First-principles data

formula	symmetry	system	theory	remark	surface energy [J/m²]
PaPt5	P-3m1	(0001) surface	DFT-r2SCAN	-	1.16
fcc Ir	Fm-3m	(110) surface	DFT-r2SCAN	-	3.10
RbPrZnSe3	Cmcm	(130) surface	DFT-r2SCAN	-	0.32
Sr$_3$AgZr$_4$(AsO$_4$)$_8$(111) surface	P1, triclinic	-	DFT-r2SCAN	-	0.51
Sr3Bi4	Cmcm	(001) surface	DFT-r2SCAN	-	0.42
MgSn$_2$O$_3$(001) surface	Pnma, orthorhombic	differently terminated	DFT-r2SCAN	-	0.52
Nb$_5$Cu(103) surface	P4/mmm, tetragonal	-	DFT-r2SCAN	-	2.20
ordered CdTe$_{0.75}$Se$_{0.25}$(122) surface	Pmm2, orthorhombic	-	DFT-r2SCAN	-	0.28
HgCdO2	C2/m	(100) surface	r2SCAN+rVV10	-	0.75
Sc$_4$InN$_3$(10-10) surface	P6$_3$/mmc, hexagonal	-	DFT-r2SCAN	-	1.47
permingeatite (Cu$_3$SbSe$_4$)	-	(112) surface	DFT-r2SCAN	-	0.31
Y2Ge2O7	P21/c	(100) surface	DFT-r2SCAN	-	1.09
Ru$_2$Ir$_3$(311) surface	C2/c, monoclinic	-	DFT-r2SCAN	-	2.89
LiGd$_4$Pd$_2$Sb(101) surface	I4/mcm, tetragonal	-	DFT-r2SCAN	-	1.05
PbMg16Cd7Te8Se16	Pm	(010) surface	DFT-r2SCAN	-	0.29
Ta$_4$AlC$_3$ MAX phase(10-10) surface	-	-	DFT-PBEsol	-	2.37
BiSnTe$_3$(0001) surface	P-31m, trigonal	-	r2SCAN+rVV10	-	0.14
In7GaO12	C2/c	(21-1) surface	DFT-r2SCAN	-	0.97
Fe$_{13}$Co$_3$(211) surface	Pm-3m, cubic	-	DFT-r2SCAN	-	2.73
MgTiAu2	Fm-3m	(110) surface	DFT-r2SCAN	-	1.27
Ca5Ac2	I4/mmm	(001) surface	DFT-r2SCAN	-	0.48
Hf3TaO	Pm-3m	(310) surface	DFT-r2SCAN	-	2.21
FeSn$_{15}$Te$_{16}$(11-1) surface	Fmm2, orthorhombic	-	r2SCAN+rVV10	-	0.42
Rb$_2$AgIn$_7$(113) surface	P4mm, tetragonal	-	DFT-r2SCAN	-	0.48
W2Al	I4/mmm	(105) surface	DFT-r2SCAN	-	2.69
Cu2ZnIn2S5	Cm	(20-1) surface	r2SCAN+rVV10	-	0.73
BaSrHfSnO6	F-43m	(311) surface	DFT-r2SCAN	-	1.60
La$_3$TiO(110) surface	Pm-3m, cubic	-	r2SCAN+rVV10	-	1.17
Er$_5$Tl$_3$(310) surface	I4/mcm, tetragonal	-	r2SCAN+rVV10	-	1.32
BaAg$_2$MnV$_2$O$_8$(01-12) surface	P-3, trigonal	-	r2SCAN+U	-	0.63
Cu$_2$ZnSnTe$_2$Se$_2$(02-1) surface	P1, triclinic	-	DFT-r2SCAN	may be polar	0.42
FeB$_2$O$_4$(012) surface	P2$_1$/c, monoclinic	-	DFT-r2SCAN	perhaps lowered by a distortion	0.97